Calculated properties

Task: estimate the SevenNet-0 (machine-learned potential) result for FeGa₂Ti₂ [P4/mbm].
Answer: ΔEf -0.34 eV/atom